formula, symmetry, system, theory, remark, result
TaNbC2, R3m, "O substituting for C (site 2 of 8), 12.5% O", GGA-PBEsol, -, electronic density of states near the Fermi level (within about 0.4 eV) 0.365 states/eV per atom
ZrTi7C4, Pm, "neutral C vacancy (site 2 of 3), 36-atom cell", HSE06, -, electronic density of states near the Fermi level (within about 0.4 eV) 0.506 states/eV per atom
BaNb7O9, P4/mmm, "Ag-on-Nb substitution (site 3 of 3), with 7.14% silver", r2SCAN+SOC, -, electronic density of states near the Fermi level (within about 0.4 eV) 0.290 states/eV per atom
CoPd7, Fm-3m, "neutral interstitial H atom, 32-atom simulation cell", HSE06, -, electronic density of states near the Fermi level (within about 0.4 eV) 0.478 states/eV per atom; DOS spin polarization near EF -60.03 %; net spin magnetic moment per cell 19.55 Bohr magnetons; largest on-site spin moment 2.592 Bohr magnetons
ScPt3Al2, P6_3/mmc, -, GAM, -, electronic density of states near the Fermi level (within about 0.4 eV) 0.349 states/eV per atom
In2PSb, P-3m1, "neutral Sb vacancy (site 1 of 2), 36-atom cell", HSE06, -, electronic density of states near the Fermi level (within about 0.4 eV) 0.323 states/eV per atom
MgCu2O3, Pmmn, -, TASK, -, electronic density of states near the Fermi level (within about 0.4 eV) 0.343 states/eV per atom
HfTaSi, Fmmm, -, AM05, -, electronic density of states near the Fermi level (within about 0.4 eV) 0.472 states/eV per atom
SrCa3Au4, P4/mmm, "neutral H interstitial, 32-atom cell", vdW-DF2, -, electronic density of states near the Fermi level (within about 0.4 eV) 0.591 states/eV per atom
Mg4CuGa, C2/c, -, GAM, -, electronic density of states near the Fermi level (within about 0.4 eV) 0.373 states/eV per atom
Y3AuZn2, P-3m1, "Ni-on-Au substitution, 1 in every 6 substituted", r2SCAN+rVV10, -, electronic density of states near the Fermi level (within about 0.4 eV) 0.649 states/eV per atom
cubic BaFeO3, Pm-3m, -, GGA-PBEsol, -, electronic density of states near the Fermi level (within about 0.4 eV) 0.246 states/eV per atom; DOS spin polarization near EF -26.47 %; largest on-site spin moment 2.755 Bohr magnetons
Hf2Se3Te, C2/m, "neutral vacancy on the Se sublattice (site 1 of 3), 24-atom simulation cell", r2SCAN+D3(BJ), -, electronic density of states near the Fermi level (within about 0.4 eV) 0.319 states/eV per atom
CaIrAl4Si2, P4/mmm, "neutral Si on the Al site, 32-atom simulation cell", HSE06, -, electronic density of states near the Fermi level (within about 0.4 eV) 0.175 states/eV per atom
HfPt4In, P2_1/m, "Co-on-Pt substitution (next to 3 Hf, 1 In and 8 Pt), 1 in every 16 substituted", GGA-PBEsol, -, electronic density of states near the Fermi level (within about 0.4 eV) 0.468 states/eV per atom; DOS spin polarization near EF -26.36 %; net spin magnetic moment per cell 1.368 Bohr magnetons; largest on-site spin moment 1.208 Bohr magnetons
Pt3Cu5, R-3m, "neutral Pt on the Cu site (site 2 of 3), 32-atom simulation cell", r²SCAN, -, electronic density of states near the Fermi level (within about 0.4 eV) 0.435 states/eV per atom
Pd2AuSnSb, P3m1, -, BEEF-vdW, -, electronic density of states near the Fermi level (within about 0.4 eV) 0.397 states/eV per atom
SrMg2Pd, Cmcm, -, rev-vdW-DF2, -, electronic density of states near the Fermi level (within about 0.4 eV) 0.529 states/eV per atom
Hf4MoC5, R-3m, "neutral C self-interstitial, 30-atom simulation cell", r²SCAN, -, electronic density of states near the Fermi level (within about 0.4 eV) 0.203 states/eV per atom
Mn3Ir2Pt10Ga, Pmm2, close pair, HSEsol, -, electronic density of states near the Fermi level (within about 0.4 eV) 0.469 states/eV per atom; DOS spin polarization near EF 10.89 %; net spin magnetic moment per cell 14.1 Bohr magnetons; largest on-site spin moment 4.327 Bohr magnetons
HfZrTi2N4, P4mm, "Nb-on-Ti substitution (site 2 of 2), 1 in every 8 substituted", HSE06, -, electronic density of states near the Fermi level (within about 0.4 eV) 0.314 states/eV per atom
CaRh3Ge2, P6/mmm, -, SCAN, doubtful, electronic density of states near the Fermi level (within about 0.4 eV) 0.411 states/eV per atom
La2PdAl2, C2/m, "Ni-on-Al substitution (4-fold site), 1 in every 12 substituted", GGA-PBEsol, -, electronic density of states near the Fermi level (within about 0.4 eV) 0.770 states/eV per atom
Ru4Ta3NbC6, P1, -, GGA-PBEsol, -, electronic density of states near the Fermi level (within about 0.4 eV) 0.393 states/eV per atom; ΔH_mix relative to Ru2Ta2C3 (C2/m) and Ru2Nb2C3 (C2/m) -0.615 meV/atom